Calculated properties

At the RPBE on r2SCAN+rVV10 geometries level, (001)-oriented polar orthorhombic ZrO2 (space group Pca2_1) between short-circuited titanium-terminated TiN(111) electrodes (8 cation planes thick, rock-salt TiN strained to fit the film, abrupt single-domain model, polarization counted from cubic fluorite, with 1 O added for each outermost cation at its top interface, polarized toward the top interface) (remark: not checked against measurements; includes any change in the interface's reconstruction) shows an O insertion energy at the stoichiometric interface (μO from O2 at 0 K, no correction applied) of -4.61 eV per O added.
At the PBEsol with a finer k-mesh on r2SCAN+rVV10 geometries level, a shorted capacitor of wurtzite Al0.67Sc0.33N (0001) between Ti-ended TiN(111) electrodes (8 cation planes thick, ordered alloy with zigzag chains of the rarer cation, rock-salt TiN strained to fit the film, single domain, with 1/3 O added for each outermost cation at its top interface, polarized toward the top interface) (remark: not checked against measurements; the electrode is strained by up to 5.6%; includes any change in the interface's reconstruction) shows an O insertion energy at the stoichiometric interface (μO from O2 at 0 K, no correction applied) of -4.87 eV per O added.